Within r2SCAN+SOC, a bismuth dopant on a zirconium site in Zr$_{3}$O (P6$_{3}$22, hexagonal) (1/18 substitution) (remark: doubtful: it includes the strain energy of another functional's geometry) is found to have a ΔE$_{sub}$ of 1.06 eV.

A lead dopant on a magnesium site in Mg$_{2}$YPd$_{5}$ (I4/mmm, tetragonal) (1/8 substitution) was studied in HSE03, where its D(E) averaged from about 0.4 eV below to about 0.4 eV above E$_{F}$ equals 0.284 states/eV per atom.